## Y6Ga2S (P21/c)
r2SCAN results
net magnetization: 0.3 μ_B/atom

## Sc5HfN6 (C2/m)
r2SCAN results
PDOS(E_F) of scandium 3d orbitals per eV per atom of Sc: 0.21
PDOS(E_F) of hafnium 5d orbitals per eV per atom of Hf: 0.20
PDOS(E_F) of nitrogen 2p orbitals per eV per atom of N: 0.039